DFT results

Calculations on BaNbO6Sb (space group No. 8) with r2SCAN+D3(BJ) (remark: doubtful) yield a directionally averaged hole effective mass (harmonic mean) of 3.617 m_e.
With DFT-r2SCAN, we obtain for Ba2CaS2Se2Sn (space group No. 10) (remark: doubtful) a directionally averaged hole effective mass (harmonic mean) of 0.578 m_e.
Calculations on Cl2F4HfRb2 (space group No. 12) with TM (remark: doubtful) yield a directionally averaged hole effective mass (harmonic mean) of 3.620 m_e.
Calculations on K2NaO8Ta (space group No. 121) with DFT-PBEsol yield a directionally averaged hole effective mass (harmonic mean) of 3.244 m_e, a c11 of 89.60 GPa, a c12 of 17.19 GPa, a c13 of 20.89 GPa and a c33 of 35.70 GPa.
Calculations on AuBrO2Sr2 (space group No. 166) with r2SCAN+D4 (remark: doubtful) yield a directionally averaged hole effective mass (harmonic mean) of 6.381 m_e.
Calculations on C3Ca3Se (space group No. 187) with SG4 yield a directionally averaged hole effective mass (harmonic mean) of 0.592 m_e, a G_H of 30.89 GPa, an isotropic Young's modulus in the Voigt–Reuss–Hill (VRH) scheme of 79.66 GPa, a c11 of 112.7 GPa and a c12 of 63.92 GPa.
Calculations on CsMgNaSe2 (space group No. 119) with vdW-DF3-opt2 yield a directionally averaged hole effective mass (harmonic mean) of 1.335 m_e.
With DFT-PBEsol, we obtain for AlInNa2Se4 (space group No. 82) a directionally averaged hole effective mass (harmonic mean) of 0.549 m_e, a G_H of 7.95 GPa, an isotropic Young's modulus in the Voigt–Reuss–Hill (VRH) scheme of 21.65 GPa, a c11 of 56.64 GPa and a c12 of 24.44 GPa.
Calculations on Fr2Na6SeTe3 (space group No. 42) with MN15-L yield a directionally averaged hole effective mass (harmonic mean) of 1.536 m_e.
With DFT-r2SCAN, we obtain for Al4O8Si (space group No. 12) a directionally averaged hole effective mass (harmonic mean) of 5.904 m_e.
Calculations on O8Se3Te (space group No. 40) with PBEsol+D3(BJ) (remark: doubtful) yield a directionally averaged hole effective mass (harmonic mean) of 1.496 m_e.
Calculations on Ba4Hf3PbO12 (space group P4/mmm) with DFT-PBEsol (remark: doubtful: two programs disagree under PBEsol) yield a directionally averaged hole effective mass (harmonic mean) of 0.630 m_e.
With DFT-r2SCAN, we obtain for BeCd2S2Te (space group No. 119) a directionally averaged hole effective mass (harmonic mean) of 0.480 m_e.
With optB88-vdW, we obtain for Br2Ca3IP (space group No. 123) a directionally averaged hole effective mass (harmonic mean) of 0.384 m_e.
With r2SCAN+D3(BJ)-ATM, we obtain for Cs2SeF2BrCl3 (space group Fmm2) a directionally averaged hole effective mass (harmonic mean) of 1.859 m_e and a highest zone-center phonon frequency of the computed cell of 447.9 cm^-1.
With AM05, we obtain for N4NbO4Ta3 (space group No. 8) (remark: doubtful) a directionally averaged hole effective mass (harmonic mean) of 1.107 m_e.
Calculations on Cd3Zn2Te5 (space group I-4m2) with TASK yield a directionally averaged hole effective mass (harmonic mean) of 0.279 m_e.
Calculations on Cs3F6Sb (space group No. 146) with DFT-PBEsol (remark: doubtful) yield a directionally averaged hole effective mass (harmonic mean) of 4.005 m_e.
With WC, we obtain for SrMg2PAs (space group P3m1) a directionally averaged hole effective mass (harmonic mean) of 0.287 m_e.
With DFT-PBEsol, we obtain for Cs2BaCl2Br2 (space group I4/mmm) (remark: doubtful) a directionally averaged hole effective mass (harmonic mean) of 2.214 m_e.
With r2SCAN+rVV10, we obtain for Ni2O8V2Zn (space group No. 64) a directionally averaged hole effective mass (harmonic mean) of 1.794 m_e, a highest spin magnetic moment among all atomic sites of 1.640 μB and a ΔH_mix relative to Zn3V2O8 (Cmce) and Ni3V2O8 (Cmce) of 1.120 meV/atom.
Calculations on RbRhTe2 (space group No. 160) with MS1 yield a directionally averaged hole effective mass (harmonic mean) of 1.356 m_e.
With TASK, we obtain for Zn3S2Te (space group P63mc) a directionally averaged hole effective mass (harmonic mean) of 0.356 m_e.
Calculations on K3AlGa2Sb3H3 (space group Cm) with r2SCAN+D4 (remark: doubtful) yield a directionally averaged hole effective mass (harmonic mean) of 0.201 m_e.